Computed values

| Crystal | expt. | Theory | Lowest Γ-point phonon frequency excluding acoustic modes (imaginary reported as negative) [cm⁻¹] | κl,avg (300 K) [W/(m K)] | Average κL at 300 K (isotopically pure) [W/(m K)] |
|---|---|---|---|---|---|
| willemite-II silicon nitride | Si3N4 (phase not stated): thermal conductivity 29 W/(m K) (ceramic, 298 K, hot-pressed) | DFT (PBEsol) | 273.1 | 186.6 | 194.9 |